Computed values

LDA run on VCl2 in C2/m, -3% biaxial strain in the (001) plane finished: net moment = 0.00 μB per atom
AM05 run on NiAg in R-3m, at the lattice parameters of NiCu finished: net moment = 0.05 μB per atom
r2SCAN run on MnNbSn2 in P21 finished: net moment = 0.81 μB per atom
r2SCAN run on CuZnO2 in P3m1 finished: net moment = 0.25 μB per atom
PBEsol run on Mn2Cu2GeSb in Pmm2, (100)-plane biaxial strain: +2% finished: net moment = 0.92 μB per atom
PBE run on Mn3Fe3Ge2 in R-3m (remark: doubtful) finished: net moment = 0.63 μB per atom
PBE run on Mn2FeNiP2 in Pmc21 finished: net moment = 1.00 μB per atom
PBEsol run on calcite-type iron borate, ferromagnetic finished: net moment = 0.98 μB per atom
PBEsol run on CoNiAl2 in P2/m, (010)-plane biaxial strain: -1.5% finished: net moment = 0.13 μB per atom
PBEsol run on thallium manganese fluoride (TlMnF3) in Pm-3m (remark: not the ground state) finished: net moment = 1.00 μB per atom
PBE+U run on MnAl2Te4 in I-42m, under +5.4% shear between [001] and [100] finished: net moment = 0.00 μB per atom
HSEsol run on La2NiSiO6 in P4/mmm, external pressure of 9 GPa (remark: not the ground state) finished: net moment = 0.20 μB per atom
revPBE run on Ba2Mn3As2O2 in I-4m2, -1% axial strain in the [110] direction finished: net moment = 0.48 μB per atom
PBEsol run on manganese sulfide (MnS) in P63/mmc finished: net moment = 0.00 μB per atom
HSE06 run on beta-quartz-type iron phosphate (remark: not the ground state) finished: net moment = 0.83 μB per atom
PBE run on nickel(II) telluride (NiTe) in P63/mmc, at the lattice parameters of PdTe finished: net moment = 0.00 μB per atom